the reaction AlCpCl2* → AlCpCl* + Cl* on Al/Rh-terminated RhAl(110); r2SCAN+rVV10//rev-vdW-DF2 (remark: the same calculation in rev-vdW-DF2 missed its lab check; an adsorbate's ring lies on the surface, and has nearly left its metal); activation barrier relative to the adsorbed reactant: 0.22 eV